DFT results

cubic Au₃NbSe₄ (space group P-43m) was studied in PET-OMAD-S (machine-learned potential), where its G_H equals 18.09 GPa, its Hill Young's modulus E_H equals 46.50 GPa, its elastic modulus C11 equals 68.95 GPa, its elastic modulus C12 equals 19.63 GPa and its elastic modulus C44 equals 14.68 GPa.
rhombohedral GaAlP₂ (space group R3m) was studied in PBE, where its G_H equals 48.92 GPa, its Hill Young's modulus E_H equals 121.9 GPa, its elastic modulus C11 equals 153.8 GPa, its elastic modulus C12 equals 47.60 GPa, its elastic modulus C13 equals 38.19 GPa and its elastic modulus C33 equals 162.9 GPa.